DFT results

Q: What does r²SCAN+rVV10 give for the reaction O-[C2H6ClSi]* + MoO2Cl2 → O-MoOCl2(O[C2H6ClSi])* at a full inhibitor layer of dichlorodimethylsilane (bound by SiMe2Cl2 + H* → SiC2H6Cl* + HCl; 2.8 per nm²), less one molecule per cell, on amorphous SiO2 with 4.1 OH/nm² (1.45 nm² cell) (remark: not checked against measurements; an unconfirmed saddle; one patch of a glass that a learned potential made; the slab has a lower form)?
A: The saddle-point energy relative to the isolated reactants is 1.20 eV and the activation energy from the adsorbed state is 1.90 eV.

Q: What does optB88-vdW//r²SCAN+rVV10 give for the reaction Ru(tmm)(CO)3 → Ru(tmm)(CO)2* + CO* (Ru(tmm)(CO)3 = tricarbonyl(trimethylenemethane)ruthenium) at a full inhibitor layer of 1,3-dimethylimidazol-2-ylidene (bound by IMe → C5H7N2* + ½ H2; 3.8 per nm²) on clean Ru(0001) surface (1.57 nm² cell) (remark: not checked against measurements; from a constrained structure, not a true saddle)?
A: The saddle-point energy relative to the isolated reactants is 3.77 eV, the activation energy from the adsorbed state is 4.41 eV and the ETS(inhibited) − ETS(uninhibited), each at its best site is 6.91 eV.